First-principles data

RPBE//r2SCAN+rVV10 gives the reaction MoCl5 → MoCl4* + Cl* (dissociative adsorption) on bare Ir(111) facet (1.02 nm² surface cell) (remark: not checked against measurements) a binding energy before reaction (negative if bound) of -1.26 eV, an energy of reaction, from isolated reactants to product of -1.38 eV and an energy of reaction from isolated reactants to product, at the best site identified of -1.45 eV.

r2SCAN+rVV10 gives the polar Pca2₁ phase of HfO2 with 6.25 cat.% In and compensating vacancies on 1.56% of O sites (on a (111) polar-phase template at +2% epitaxial strain, in its own energetically favored orientation, one Hf30In2O63 quasirandom configuration) a unit-cell volume per cation site of 34.05 Å³ and a half the trace of the in-plane stress tensor (tensile positive) of 6.7 GPa.